DFT results

Crystal; Symmetry; System; Method; Remark; Result
Sr₄SbAsBr₂; #11; -; HSE06; -; calculated band gap 1.59 eV
ordered Fr₂PdSb₀.₂₅As₀.₇₅; #44; -; r2SCAN; -; energy of formation -0.41 eV per atom
Sr₄Co₅Pd₃Sn₂Ge₆; #42; -; PBEsol; -; "density of states within about 0.4 eV of the Fermi level 0.742 states/eV per atom; spin polarisation near the Fermi level -3.45 %; largest spin moment on one atom 0.809 μB"
BaAgSb; #187; -; r2SCAN; -; energy of formation -0.92 eV per atom
Mn₅Co₆Ge; #71; ε_[001] = +1%, uniaxial; PBEsol; -; volume 11.2 Å³ per atom
F; I4/mmm; -; r2SCAN+rVV10; doubtful; lattice constant c 5.371 Å
MoCoPt₂; #25; ferromagnetic alignment; r2SCAN; -; net moment 0.63 μB per atom
PuGe₂; #15; ε_[001] = +1.5%, uniaxial; HSE06; -; "density of states within about 0.4 eV of the Fermi level 0.345 states/eV per atom; largest spin moment on one atom 4.920 μB"
ordered Sn₀.₂Ge₀.₈S₀.₆Te₀.₄; #160; ε_biax = +0.8% in the (0001) plane; r2SCAN; -; volume 24.8 Å³ per atom
TiV₃Mn₄; #47; -; r2SCAN; doubtful; "density of states within about 0.4 eV of the Fermi level 0.412 states/eV per atom; spin polarisation near the Fermi level -40.68 %; largest spin moment on one atom 1.422 μB"
FeCo₂Al₃; #139; I4/mmm atomic arrangement with 56% mixed pairs; r2SCAN; -; "density of states within about 0.4 eV of the Fermi level 0.537 states/eV per atom; energy relative to the P4/mmm order -9.334 meV/atom"
PdSn3P4; I-42m; -; SevenNet-l3i5 (machine-learned potential); -; "shear modulus (Hill average) 8.56 GPa; Young's modulus (Hill average) 24.50 GPa; elastic constant C11 70.16 GPa; elastic constant C12 54.14 GPa; elastic constant C13 52.59 GPa; elastic constant C33 70.38 GPa"